DFT results

formula, case, method, remark, result
aqueous cleavage of the Si-As bond of SiH2(OH)-AsH2 (a cluster model of arsenic-doped silicon) by F⁻ with NH4⁺, "3 extra explicit H2O, [preassociated etchant] = 1 M, associative mechanism", ωB97M-V/SMD//B3LYP-D4, this method missed its lab check, maximum Gibbs energy rise from the reactants or any minimum to a later transition state at 25 °C 37.7 kJ mol⁻¹; log10 of the per-bond transition state theory rate in s⁻¹ at 25 °C with 1 M preformed etchant complex 6.2
aqueous-phase silicon–nitrogen bond scission by two HF in silicon nitride modeled as the Si(NH2)F2-N(SiH3)2 cluster, "3 extra explicit H2O, [preassociated etchant] = 1 M, associative mechanism", PBE0-D3(BJ)/SMD//B3LYP-D4, "this method missed its lab check; rough, as its top isn't a saddle; ωB97M-V's Si-N barriers are far below those from measured etch rates", maximum Gibbs energy rise from the reactants or any minimum to a later transition state at 25 °C 38.3 kJ mol⁻¹; log10 of the per-bond transition state theory rate in s⁻¹ at 25 °C with 1 M preformed etchant complex 6.1
cleavage of the Si–O bond in Si(OH)3-OH by OH⁻ in aqueous solution, "no extra explicit waters, [etchant] = 1 mol/L, by an associative mechanism", LC-ωPBE-D3(BJ)/SMD//B3LYP-D4, this method missed its lab check; with so few waters the barrier may be far off, maximum Gibbs energy rise from the reactants or any minimum to a later transition state at 25 °C 59.4 kJ mol⁻¹; common logarithm of the transition-state theory (TST) rate per bond per second in 1 molar etchant at 25 °C 2.4
aqueous cleavage of the Si-H bond of Si(OSiH3)(SiH3)2-H (a cluster model of silicon's native oxide) by HF with H3O⁺, "3 extra explicit H2O, [preassociated etchant] = 1 M, associative mechanism", ωB97M-V/SMD//B3LYP-D4, this method missed its lab check, maximum Gibbs energy rise from the reactants or any minimum to a later transition state at 25 °C 82.1 kJ mol⁻¹; log10 of the per-bond transition state theory rate in s⁻¹ at 25 °C with 1 M preformed etchant complex -1.6
the aqueous cleavage of the Si-Si bond of SiF3-Si(SiH3)(GeH3)2 (a cluster model of SiGe) by HF2⁻, "3 further explicit waters, etchant at 1 mol/L, associative path", LC-ωPBE-D3(BJ)/SMD//B3LYP-D4, this method missed its lab check; a lower path may exist, maximum Gibbs energy rise from the reactants or any minimum to a later transition state at 25 °C 58.1 kJ mol⁻¹; common logarithm of the transition-state theory (TST) rate per bond per second in 1 molar etchant at 25 °C 2.6
Ge-Ge bond oxidation of GeH(OH)2-GeH3 (germanium cluster model) by H2O2 with HF in aqueous solution, "stepwise oxidation mechanism, with 3 additional explicit waters, etchant as a preformed complex at 1 M", ωB97M-V/C-PCM//B3LYP-D4, this method missed its lab check; ωB97M-V's barriers for Ge and SiGe are far above those from measured etch rates, maximum Gibbs energy rise from the reactants or any minimum to a later transition state at 25 °C 117.1 kJ mol⁻¹; log10 of the per-bond transition state theory rate in s⁻¹ at 25 °C with 1 M preformed etchant complex -7.7
aqueous cleavage of the Si-O bond of Si(SiH3)3-OH (a cluster model of silicon) by acid hydrolysis with H3O⁺, "associative attack at 1 molar etchant, with 3 more water molecules included explicitly", ωB97M-V/C-PCM//B3LYP-D4, "this method missed its lab check; rough, as its top isn't a saddle; probably too high, as the hydronium must stay beside the bond", maximum Gibbs energy rise from the reactants or any minimum to a later transition state at 25 °C 68.3 kJ mol⁻¹; common logarithm of the transition-state theory (TST) rate per bond per second in 1 molar etchant at 25 °C 0.8
Si–N bond-breaking reaction of Si(NH2)(OH)2-NH2 (a cluster representing silicon nitride) with HF and HCl in water, "3 extra explicit H2O, [preassociated etchant] = 1 M, associative mechanism", ωB97M-V/SMD//B3LYP-D4, this method missed its lab check; ωB97M-V's Si-N barriers are far below those from measured etch rates, maximum Gibbs energy rise from the reactants or any minimum to a later transition state at 25 °C 40.9 kJ mol⁻¹; log10 of the per-bond transition state theory rate in s⁻¹ at 25 °C with 1 M preformed etchant complex 5.6